Calculated properties

RPBE ΔSCF on r²SCAN+rVV10 geometries run on clean Mo(110) surface, surface Mo atom (bonded to H and 10 Mo; level with the adsorbate-free surface's top heavy atom; one of 2 alike) beside reacted SiH3(NiPr2) (split into C6H16NSi (on Mo) and H (on Mo)), areal coverage of 0.89 per square nanometer (remark: its lab check passed, but had no case like this; other products may be lower) finished: Mo 3d5/2 binding energy (referenced to the Fermi level, calibrated to one measured line) = 227.70 eV, ΔEB(Mo 3d5/2) relative to the substrate line = -0.20 eV